Simulation summary

formula  symmetry  case  method  remark  result
Ga2 Hf1 N2 V3  P3m1  C-on-N substitution (next to 3 Hf and 3 V), 1 in 8  PBEsol+DMFT  -  largest lasting magnetic moment of any d shell in the paramagnetic regime 0.464 Bohr magnetons; largest instantaneous d-shell moment m_inst 1.874 Bohr magnetons
Heusler TiCo2Al  Fm-3m  Ir-on-Co substitution, 1 in 16  PBEsol+DMFT  -  largest lasting magnetic moment of any d shell in the paramagnetic regime 0.406 Bohr magnetons; largest instantaneous d-shell moment m_inst 1.583 Bohr magnetons
NiWO4  P2/c  (010) surface, 16.9 Å film  PBEsol+DMFT  not the ground state  largest lasting magnetic moment of any d shell in the paramagnetic regime 1.882 Bohr magnetons; largest instantaneous d-shell moment m_inst 1.918 Bohr magnetons
L12 TiPt3  Pm-3m  Sc substituting for Pt, 16.7% Sc  PBEsol+DMFT  -  largest lasting magnetic moment of any d shell in the paramagnetic regime 0.297 Bohr magnetons; largest instantaneous d-shell moment m_inst 1.615 Bohr magnetons
Al1 Cr5  P4/mmm  (101) surface, 8.2 Å film  PBEsol+DMFT  -  largest lasting magnetic moment of any d shell in the paramagnetic regime 4.415 Bohr magnetons; largest instantaneous d-shell moment m_inst 4.494 Bohr magnetons
Al1 Cr4 V1  P4/mmm  (101) surface, 5.5 Å film  PBEsol+DMFT  -  largest lasting magnetic moment of any d shell in the paramagnetic regime 0.409 Bohr magnetons; largest instantaneous d-shell moment m_inst 2.133 Bohr magnetons; quasiparticle mass enhancement 1.330
Co2 Fe1 Ni1 Se6  R3  Mg-on-Co substitution (site 2 of 2), 1 in 6  PBEsol+DMFT  -  largest lasting magnetic moment of any d shell in the paramagnetic regime 2.042 Bohr magnetons; largest instantaneous d-shell moment m_inst 2.468 Bohr magnetons
Mg4 Ni3 O8 Zn1  P-6m2  -  PBEsol+DMFT  -  largest lasting magnetic moment of any d shell in the paramagnetic regime 1.895 Bohr magnetons; largest instantaneous d-shell moment m_inst 1.923 Bohr magnetons
Ho1 Mn2 Si2  I4/mmm  Ge-on-Si substitution, 25% Ge  PBEsol+DMFT  -  largest lasting magnetic moment of any d shell in the paramagnetic regime 1.863 Bohr magnetons; largest instantaneous d-shell moment m_inst 2.568 Bohr magnetons
F6 Mn1 Ni1  R-3  -  PBEsol+DMFT  -  largest lasting magnetic moment of any d shell in the paramagnetic regime 2.958 Bohr magnetons; largest instantaneous d-shell moment m_inst 3.081 Bohr magnetons
Co3 Ga1  I4/mmm  (100) surface, 3.6 Å film  PBEsol+DMFT  -  largest lasting magnetic moment of any d shell in the paramagnetic regime 1.632 Bohr magnetons; largest instantaneous d-shell moment m_inst 1.871 Bohr magnetons
O9 Ru1 Sr3 Zr2  P4/mmm  neutral O self-interstitial, 30-atom cell  PBEsol+DMFT  -  largest lasting magnetic moment of any d shell in the paramagnetic regime 1.647 Bohr magnetons; largest instantaneous d-shell moment m_inst 2.052 Bohr magnetons
Co4 Ni1 Ti1  F-43m  -  PBEsol+DMFT  -  largest lasting magnetic moment of any d shell in the paramagnetic regime 0.520 Bohr magnetons; largest instantaneous d-shell moment m_inst 1.617 Bohr magnetons; quasiparticle mass enhancement 1.931
Al2 In1 Ni5  Cmmm  -  PBEsol+DMFT  -  largest lasting magnetic moment of any d shell in the paramagnetic regime 0.069 Bohr magnetons; largest instantaneous d-shell moment m_inst 0.992 Bohr magnetons; quasiparticle mass enhancement 1.332
O5 Sr1 V2  P21/m  Y-on-Sr substitution, 1 in 4  PBEsol+DMFT  -  largest lasting magnetic moment of any d shell in the paramagnetic regime 1.229 Bohr magnetons; largest instantaneous d-shell moment m_inst 1.734 Bohr magnetons
neodymium ruthenate (Nd2Ru2O7)  I41/amd  -  PBEsol+DMFT  -  largest lasting magnetic moment of any d shell in the paramagnetic regime 1.549 Bohr magnetons; largest instantaneous d-shell moment m_inst 2.008 Bohr magnetons
B2 Fe2 Hf1  I4/mmm  -  PBEsol+DMFT  -  largest lasting magnetic moment of any d shell in the paramagnetic regime 1.085 Bohr magnetons; largest instantaneous d-shell moment m_inst 2.004 Bohr magnetons
Cu3 O4 Sr1  P4/mmm  neutral Ar interstitial, 32-atom cell  PBEsol+DMFT  -  largest lasting magnetic moment of any d shell in the paramagnetic regime 0.840 Bohr magnetons; largest instantaneous d-shell moment m_inst 0.932 Bohr magnetons
Al3 B2 Fe5  P4/mbm  neutral vacancy on the Al sublattice (15-fold site), 40-atom cell  PBEsol+DMFT  -  largest lasting magnetic moment of any d shell in the paramagnetic regime 1.179 Bohr magnetons; largest instantaneous d-shell moment m_inst 1.978 Bohr magnetons
As1 Hf2 Ni1 P1  P63/mmc  -  PBEsol+DMFT  -  largest lasting magnetic moment of any d shell in the paramagnetic regime 0.030 Bohr magnetons; largest instantaneous d-shell moment m_inst 0.965 Bohr magnetons
skutterudite PrRu4As12  -  Mn-on-Ru substitution, 1 in 8  PBEsol+DMFT  -  largest lasting magnetic moment of any d shell in the paramagnetic regime 2.521 Bohr magnetons; largest instantaneous d-shell moment m_inst 2.862 Bohr magnetons
oP10-chromium tetraboride  -  -  PBEsol+DMFT  -  largest lasting magnetic moment of any d shell in the paramagnetic regime 0.000 Bohr magnetons; largest instantaneous d-shell moment m_inst 1.769 Bohr magnetons; quasiparticle mass enhancement 1.113
Al1 Cr3 Mn2 S8  R-3m  neutral vacancy on the Mn sublattice, 28-atom cell  PBEsol+DMFT  -  largest lasting magnetic moment of any d shell in the paramagnetic regime 4.667 Bohr magnetons; largest instantaneous d-shell moment m_inst 4.706 Bohr magnetons
Ba1 Cr1 S2  P4/nmm  (100) surface, 6.8 Å film  PBEsol+DMFT  -  largest lasting magnetic moment of any d shell in the paramagnetic regime 4.049 Bohr magnetons; largest instantaneous d-shell moment m_inst 4.170 Bohr magnetons
Fe1 Ta2 V1  P4/mmm  Zn-on-Fe substitution, 1 in 8  PBEsol+DMFT  -  largest lasting magnetic moment of any d shell in the paramagnetic regime 0.412 Bohr magnetons; largest instantaneous d-shell moment m_inst 1.842 Bohr magnetons
Cr1 N5 Nb2 Ta2  I4mm  (110) surface, 4.3 Å film  PBEsol+DMFT  not the ground state  largest lasting magnetic moment of any d shell in the paramagnetic regime 3.353 Bohr magnetons; largest instantaneous d-shell moment m_inst 3.604 Bohr magnetons
Fe2CoNi4  R3m  -  PBEsol+DMFT  -  largest lasting magnetic moment of any d shell in the paramagnetic regime 1.819 Bohr magnetons; largest instantaneous d-shell moment m_inst 2.380 Bohr magnetons
Nb2CrFe3  P63/mmc  -  PBEsol+DMFT  -  largest lasting magnetic moment of any d shell in the paramagnetic regime 0.484 Bohr magnetons; largest instantaneous d-shell moment m_inst 2.017 Bohr magnetons; quasiparticle mass enhancement 1.473
FeAl  Pm-3m  Mn substituting for Al, 1 in 16  PBEsol+DMFT  -  largest lasting magnetic moment of any d shell in the paramagnetic regime 2.444 Bohr magnetons; largest instantaneous d-shell moment m_inst 2.886 Bohr magnetons
B6 Fe3 Ni20  Fm-3m  neutral vacancy on the B sublattice, 29-atom cell  PBEsol+DMFT  -  largest lasting magnetic moment of any d shell in the paramagnetic regime 2.769 Bohr magnetons; largest instantaneous d-shell moment m_inst 2.929 Bohr magnetons
Fe3 Pd5  P4/mmm  -  PBEsol+DMFT  -  largest lasting magnetic moment of any d shell in the paramagnetic regime 2.834 Bohr magnetons; largest instantaneous d-shell moment m_inst 2.977 Bohr magnetons
Br1 Cl2 I1 Mn2  Cm  neutral antisite Br on the I sublattice, 24-atom cell  PBEsol+DMFT  -  largest lasting magnetic moment of any d shell in the paramagnetic regime 4.880 Bohr magnetons; largest instantaneous d-shell moment m_inst 4.891 Bohr magnetons